Simulation summary

| formula | system | theory | net spin on all the Ga atoms [electrons] | net spin on all the N atoms [electrons] |
|---|---|---|---|---|
| gallium nitride | gallium–nitrogen divacancy, q = +2, S = 1, approx. Cs point group | PBEsol on HSE06 geometries | 0.01 | 1.99 |